Computed values

## clean (010)-oriented NiSi surface (Pnma convention, b shorter than a and c), surface Si atom (bonded to 4 Ni and Si, and to Si of the adsorbate; 0.1 Å above the adsorbate-free surface's top heavy atom) beside intact adsorbed SiH3, coverage 0.89 per nm²
r2SCAN+rVV10 results
remark: the thin slab distorts; the surface is metastable, as it has a lower form; at best metastable, as a reacted form is lower
minimum Si–Ni bond length: 2.27 Å
longest Si–Ni bond length: 2.64 Å
silicon–silicon bond length: 2.47 Å
Si–Si(adsorbate) bond length: 2.33 Å